Crystal; System; Functional; Remark; Relative enthalpy at 298 K (vs. separated reactants) [kJ/mol]
pre-reaction complex of the gas-phase oxidative addition CoCl2 + SiH2Cl2 → CoH(SiHCl2)Cl2; quartet state; PW6B95-D3(BJ)//ωB97X-D3(BJ); not checked against measurements; -39.0
the reactant complex of the gas-phase oxidative addition Rh(EtCp)(CO) + HI → RhH(EtCp)I(CO); singlet; PW6B95-D3(BJ)//ωB97X-D3(BJ); not checked against measurements; -93.4
the product complex of the gas-phase ligand exchange RhHCl2 + BH3 → RhH2Cl + BH2Cl; triplet; PW6B95-D3(BJ)//ωB97X-D3(BJ); not checked against measurements; -131.9
entrance-channel complex for gas-phase formation of Re(SiH2Cl)Cl4 from ReCl5 and SiH2 by insertion; in the S = 1 spin state; r2SCAN-D4//ωB97X-D3(BJ); "not checked against measurements; strong spin-orbit coupling is left out"; -121.7